First-principles data

Formula  Case  Method  Remark  Result
N,N'-dimethylacetamidinate on NiAl(110) with mixed Al–Ni termination  1.64 nm² cell, Me-amd: N,N'-dimethylacetamidinate  r²SCAN+rVV10//rev-vdW-DF2  not checked against measurements  mean formation energy per adsorbate (0.6 per nm², against CH4(g), NH3(g) and H2(g)) 3.67 eV; mean formation energy per adsorbate (1.2 per nm², against CH4(g), NH3(g) and H2(g)) 3.69 eV; mean formation energy per adsorbate (1.8 per nm², against CH4(g), NH3(g) and H2(g)) 3.74 eV; mean formation energy per adsorbate (2.4 per nm², against CH4(g), NH3(g) and H2(g)) 3.76 eV; mean formation energy per adsorbate (3.0 per nm², against CH4(g), NH3(g) and H2(g)) 3.81 eV; mean formation energy per adsorbate (3.7 per nm², against CH4(g), NH3(g) and H2(g)) 3.91 eV
CHCNC adsorbate on Ru(10-15)  -  r²SCAN+rVV10//rev-vdW-DF2  the same calculation in rev-vdW-DF2 missed its lab check  formation energy (against CH4(g), NH3(g) and H2(g)) 4.22 eV
polar orthorhombic (Pca21) ZrO2 with Sn on 6.25% of the cation sites and uncompensated vacancies on 3.12% of the O sites  stress-free, one quasi-random Zr30Sn2O62 cell  HSE06  not checked against measurements  computed band gap (counting any defect levels) 3.42 eV
a-HfO2 slab with 6.7 surface OH per nm²  reaction O-H* + Hf(NMe2)4 → O-Hf(NMe2)3* + HNMe2 (Hf(NMe2)4 = tetrakis(dimethylamido)hafnium) at a full inhibitor layer of methoxytrimethylsilane (bound by SiMe3(OMe) + H* → SiC3H9* + CH4O; 2.5 per nm²), 1.19 nm² periodic slab model  r²SCAN+rVV10  not checked against measurements; a surface atom is drawn up, over an unknown barrier; one patch of a glass that a learned potential made; the top may be a constrained point on the way into the layer  transition-state energy (relative to the separated reactants) 0.73 eV; activation barrier (from the adsorbed state) 1.62 eV; shift of the transition-state energy by the inhibitor (inhibited less uninhibited surface, each at its best site) 2.79 eV
H2 molecule at an interstitial site in amorphous InGaZnO with an In:Ga:Zn ratio of 2:3:1  sites beside voids, averaged  DD-PBE0 + transition-state theory with r²SCAN prefactors  a learned potential made the glass; not checked against measurements  log10 of the lowest-barrier hop's rate per second (charge 0, H2 moves to another place, at 100 °C) -1.3; log10 of the lowest-barrier hop's rate per second (charge 0, H2 moves to another place, at 250 °C) 2.7; log10 of the lowest-barrier hop's rate per second (charge 0, H2 moves to another place, at 400 °C) 4.9
H-terminated Si0.75Ge0.25(001)-(2×1), pseudomorphically strained to Si (−1.0%)  reaction Ge2H6(g) + H* → GeH3* + GeH4(g) (exchange with a surface group; the molecule's Ge atom gives one of its own H atoms to the leaving group, and takes the surface's) at a surface Si atom, 2.36 nm² simulation cell  ωB97M-V//r²SCAN+rVV10  not checked against measurements; one random arrangement of the alloy; the saddle covers only part of the step  activation barrier (from the adsorbed state) 1.83 eV; transition-state energy (relative to the separated reactants) 1.33 eV; reverse barrier (from the adsorbed products) 1.70 eV; overall barrier (largest rise from any state to a later one, desorption included) 1.83 eV
pre-reaction complex of the gas-phase reaction Al(CH3)3 + SiF(OSiH3)3 → Al(CH3)2F + Si(CH3)(OSiH3)3  singlet; second reactant: a molecular model of a fluoride; surface modeled: silica  r²SCAN-D4//ωB97X-D3(BJ)  not checked against measurements  enthalpy at 298 K relative to the separated reactants -50.9 kJ/mol
aluminum nitride (AlN)  Si atom occupying an Al lattice site (Si_Al), q = -1  r²SCAN  such values missed their lab check  initial-state N 1s binding-energy shift from the perfect crystal (mean over 2 atoms 1.8 Å from the defect's centre, the lower in value of 2 sorts there) -0.35 eV; initial-state N 1s binding-energy shift from the perfect crystal (one atom 1.8 Å from the defect's centre, the higher in value of 2 sorts there) 0.01 eV; initial-state N 1s binding-energy shift from the perfect crystal (one atom 2.5 Å from the defect's centre) -1.14 eV; initial-state N 1s binding-energy shift from the perfect crystal (one atom 3.2 Å from the defect's centre, the lower in value of 2 sorts there) -0.94 eV; initial-state N 1s binding-energy shift from the perfect crystal (mean over 2 atoms 3.2 Å from the defect's centre, the higher in value of 2 sorts there) -0.57 eV